HfZrN$_{2}$O [I4mm] by DFT-PBEsol (remark: doubtful: it relaxed to a cell whose proportions differ from the given one's by over 8%) → cell volume per atom 17.3 Å³ per atom
Ta4NbMo2C7 [Cm], Mn substituting for Mo (site 1 of 2), 1 in 6 by r2SCAN+rVV10 → D(E) averaged from about 0.4 eV below to about 0.4 eV above E$_{F}$ 0.360 states/eV per atom, spin polarization P close to the Fermi level 2.79 %, net spin magnetization integrated over the cell 3.768 Bohr magnetons, maximum site-projected spin moment 3.300 Bohr magnetons
MgCu$_{6}$Zn$_{6}$ [P6/mmm] by DFT-PBEsol → cell volume per atom 13.4 Å³ per atom
Pt$_{4}$AuSn [P2$_{1}$/m] by DFT-PBEsol → D(E) averaged from about 0.4 eV below to about 0.4 eV above E$_{F}$ 0.556 states/eV per atom
La$_{2}$Ni$_{2}$GeSi [P4mm], substitutional indium impurity at the silicon site, 1/4 substitution by r2SCAN+rVV10 → energy of substitution 0.84 eV
CuAg3Sn2S4Se2 [P1] by DFT-PBEsol → mixing energy relative to Ag$_{2}$SnS$_{2}$Se and Cu$_{2}$SnS$_{2}$Se in the Cmc21 structure 0.978 meV atom⁻¹
Sr$_{3}$MgAg$_{8}$ [Cm], neutral silver vacancy (site 2 of 4), cell size N$_{atoms}$ = 36 by DFT-HSE06 → D(E) averaged from about 0.4 eV below to about 0.4 eV above E$_{F}$ 0.414 states/eV per atom
YSc$_{5}$Rh$_{3}$Pd$_{3}$ [Imm2] by DFT-r2SCAN → average distance between Y and its 8 nearest neighbours 2.905 Å
Ag2CuSiS4 [I-4], In substituting for Si, 1 in 4 by DFT-r2SCAN → D(E) averaged from about 0.4 eV below to about 0.4 eV above E$_{F}$ 0.594 states/eV per atom
MgCd7S4Se4 [P1] by M06-SX → calculated max. energy gap near E$_{F}$ 2.089 eV, calculated energy gap between occupied and unoccupied states 2.089 eV
W$_{3}$VS$_{4}$Se$_{4}$ [P3m1], neutral selenium vacancy (site 3 of 4), cell size N$_{atoms}$ = 36 by DFT (LDA) → D(E) averaged from about 0.4 eV below to about 0.4 eV above E$_{F}$ 0.242 states/eV per atom, spin polarization P close to the Fermi level -4.17 %, net spin magnetization integrated over the cell 1.557 Bohr magnetons, maximum site-projected spin moment 0.459 Bohr magnetons
In2CrAlO6 [R3] by DFT-r2SCAN → magnetization M 0.30 μB/atom